Calculated properties

Task: estimate the r2SCAN+rVV10 result for cubic V6Sn2O (vanadium tin oxide) (No. 225).
Answer: formation energy -0.50 eV per atom